{"compound": "PbBi2Te4 on GeSe", "method": "r2SCAN+rVV10 with HSE06 band edges", "remark": "unreliable, as it has next to no gap; this method failed a lab check: barrier for holes", "ΔEv (bottom layer relative to the top layer) [eV]": 0.539}
{"compound": "1L-ZrSeS/1L-MoSi₂N₄", "method": "r2SCAN+rVV10 with HSE06 band edges", "remark": "this method failed a lab check: barrier for holes", "ΔEv (bottom layer relative to the top layer) [eV]": 0.309}
{"compound": "WSeS on WSe2", "method": "r2SCAN+rVV10 with HSE06 band edges", "remark": "this method failed a lab check: barrier for holes", "ΔEv (bottom layer relative to the top layer) [eV]": 0.643}
{"compound": "1L-magnesium chloride/1L-gallium telluride", "method": "r2SCAN+rVV10 with HSE06 band edges", "remark": "this method failed a lab check: barrier for holes", "ΔEv (bottom layer relative to the top layer) [eV]": 3.64}
{"compound": "1L-magnesium iodide/1L-germanium diiodide", "method": "r2SCAN+rVV10 with HSE06 band edges", "remark": "this method failed a lab check: barrier for holes", "ΔEv (bottom layer relative to the top layer) [eV]": 0.503}
{"compound": "1L-BiClTe/1L-indium monoselenide", "method": "r2SCAN+rVV10 with HSE06 band edges", "remark": "this method failed a lab check: barrier for holes", "ΔEv (bottom layer relative to the top layer) [eV]": -0.466}
{"compound": "1L-lead iodide/1L-platinum diselenide", "method": "r2SCAN+rVV10 with HSE06 band edges", "remark": "this method failed a lab check: barrier for holes", "ΔEv (bottom layer relative to the top layer) [eV]": 0.972}
{"compound": "1L-yttrium oxybromide/1L-magnesium thioaluminate", "method": "r2SCAN+rVV10 with HSE06 band edges", "remark": "this method failed a lab check: barrier for holes", "ΔEv (bottom layer relative to the top layer) [eV]": 2.06}
{"compound": "1L-PtSeTe/1L-PtSeS", "method": "r2SCAN+rVV10 with HSE06 band edges", "remark": "this method failed a lab check: barrier for holes", "ΔEv (bottom layer relative to the top layer) [eV]": -1.54}
{"compound": "PtO2 on HgI2", "method": "r2SCAN+rVV10 with HSE06 band edges", "remark": "this method failed a lab check: barrier for holes", "ΔEv (bottom layer relative to the top layer) [eV]": 1.68}
{"compound": "1L-CdPSe₃/1L-indium monoselenide", "method": "r2SCAN+rVV10 with HSE06 band edges", "remark": "this method failed a lab check: barrier for holes", "ΔEv (bottom layer relative to the top layer) [eV]": -0.218}
{"compound": "1L-CH/1L-titanium nitride bromide", "method": "r2SCAN+rVV10 with HSE06 band edges", "remark": "unreliable, as it has next to no gap; this method failed a lab check: barrier for holes", "ΔEv (bottom layer relative to the top layer) [eV]": -0.971}
{"compound": "1L-calcium iodide/1L-tin disulfide", "method": "r2SCAN+rVV10 with HSE06 band edges", "remark": "this method failed a lab check: barrier for holes", "ΔEv (bottom layer relative to the top layer) [eV]": -0.301}
{"compound": "1L-CH/1L-germanium selenide", "method": "r2SCAN+rVV10 with HSE06 band edges", "remark": "this method failed a lab check: barrier for holes", "ΔEv (bottom layer relative to the top layer) [eV]": 0.477}
{"compound": "1L-indium monoselenide/1L-molybdenum disulfide", "method": "r2SCAN+rVV10 with HSE06 band edges", "remark": "this method failed a lab check: barrier for holes", "ΔEv (bottom layer relative to the top layer) [eV]": 0.203}
{"compound": "CH on WS2", "method": "r2SCAN+rVV10 with HSE06 band edges", "remark": "this method failed a lab check: barrier for holes", "ΔEv (bottom layer relative to the top layer) [eV]": -0.467}